Q: What does PBEsol give for CoPt in P-3m1?
A: The ΔH_f is -0.01 eV atom⁻¹.
When CoPt (P4/mmm) is measured, the formation enthalpy is -26.8 kJ/mol, or -0.139 eV/atom (ordered).

Task: estimate the r²SCAN+SOC result for La2LiAuIn4 in Amm2 (remark: doubtful: it includes the strain energy of another functional's geometry).
Answer: ΔH_f -0.61 eV atom⁻¹

Q: What does MACE-MPA-0 (machine-learned potential) give for Na2MgC2O6 in R-3?
A: The ΔH_f is -2.05 eV atom⁻¹.

Q: What does rVV10 give for C4H6N6O3 in C2/c, #15?
A: The ΔH_f is -0.12 eV atom⁻¹.

Task: estimate the TPSS result for PtSrBr6 in R-3, #148 (remark: doubtful: it includes the strain energy of another functional's geometry).
Answer: ΔH_f -0.97 eV atom⁻¹

Task: estimate the LDA+SOC result for Cu2AgBa in R-3m, #166.
Answer: ΔH_f -0.03 eV atom⁻¹

Task: estimate the SCAN result for CsYCdCl6 in P312 (remark: doubtful: it includes the strain energy of another functional's geometry).
Answer: ΔH_f -2.19 eV atom⁻¹

Q: What does HSE06 give for NiSrSb2O6 in R3, #146 (remark: doubtful: it includes the strain energy of another functional's geometry)?
A: The ΔH_f is -1.70 eV atom⁻¹.

Task: estimate the r²SCAN result for Co7Fe in Pmmm, #47.
Answer: ΔH_f -0.03 eV atom⁻¹

Task: estimate the PBEsol result for RbBaCl3 in R-3.
Answer: ΔH_f -2.32 eV atom⁻¹

Task: estimate the PET-OMat-S (machine-learned potential) result for AuFe2Nb3 in P4/mmm, #123.
Answer: ΔH_f -0.04 eV atom⁻¹

Q: What does PBEsol give for Hf4VC2N3 in I4mm?
A: The ΔH_f is -1.38 eV atom⁻¹.

Task: estimate the r²SCAN result for Sn2Ge5Se3Te4 in Cm, #8.
Answer: ΔH_f -0.12 eV atom⁻¹

Q: What does PBEsol give for Nb2SiC in P63/mmc?
A: The ΔH_f is -0.65 eV atom⁻¹.

Q: What does PBEsol give for Pb2RuCaO6 in R3, #146 (ordered, space group R3, 43% unlike pairs)?
A: The ΔH_f is -1.46 eV atom⁻¹.

Q: What does LDA give for Ge3Bi2Te6 in R-3m, #166?
A: The ΔH_f is -0.15 eV atom⁻¹.
As measured, it has a formation enthalpy of -234 kJ/mol, or -0.22 eV/atom.

Q: What does LDA give for Pt2Si3 in P6_3/mmc, #194?
A: The ΔH_f is -0.54 eV atom⁻¹.

Task: estimate the LDA result for NbInF8 in Amm2, #38 (remark: doubtful: it includes the strain energy of another functional's geometry).
Answer: ΔH_f -2.99 eV atom⁻¹

Task: estimate the rev-vdW-DF2 result for Al2TeSe in P3m1, #156.
Answer: ΔH_f -0.53 eV atom⁻¹

Q: What does r²SCAN give for Cu5MgS3Te3 in P3m1, #156?
A: The ΔH_f is -0.27 eV atom⁻¹.

Task: estimate the RPA@r²SCAN result for IrSeF in P3m1, #156.
Answer: ΔH_f -0.69 eV atom⁻¹

Q: What does r²SCAN give for Ga2AuRh2MnTi2 in P-4m2, #115?
A: The ΔH_f is -0.59 eV atom⁻¹.

Task: estimate the RPA@r²SCAN result for MoNb3N3 in Immm, #71.
Answer: ΔH_f -0.91 eV atom⁻¹

Task: estimate the rSCAN result for Al6In2Sb5As3 in P3m1, #156 (remark: doubtful: it includes the strain energy of another functional's geometry).
Answer: ΔH_f -0.32 eV atom⁻¹